DFT results

| Formula | Symmetry | Functional | Remark | Heat of formation [eV per atom] |
|---|---|---|---|---|
| AuAlS2 | R-3m, rhombohedral | WC | doubtful: it includes the strain energy of another functional's geometry | -0.75 |
| Nb2SnO6 | C2/c | r2SCAN meta-GGA | - | -2.59 |
| Ga3Al2PAs4 | Cm, monoclinic | PET-MAD-S 1.6 (machine-learned potential) | - | -0.53 |
| BaScCuSe3 | P21/m | r2SCAN+D3(BJ)+SOC | doubtful: it includes the strain energy of another functional's geometry | -1.72 |
| RhGa4 | P-421c, tetragonal | OFR2 | doubtful: it includes the strain energy of another functional's geometry | -0.28 |
| HfRhCuZn | F-43m, cubic | HSE06 hybrid DFT | doubtful: it includes the strain energy of another functional's geometry | -0.50 |
| Ca4PdIn | C2/c, monoclinic | r2SCAN+SOC | doubtful: it includes the strain energy of another functional's geometry | -0.47 |
| MgRh3In2 | Cmmm | PET-OMAD-S (machine-learned potential) | - | -0.50 |
| Cu3TaSSe3 | R3m, rhombohedral | r2SCAN meta-GGA | - | -0.64 |
| Hf2TaTe6 | C2/m, monoclinic | SCAN+rVV10 | doubtful: it includes the strain energy of another functional's geometry | -0.63 |
| Nb3Mo2CrC5N | Cm, monoclinic | PET-OMat-S (machine-learned potential) | not the ground state | -0.14 |
| Cu5Sb | C2/m | DFT (PBEsol) | - | 0.06 |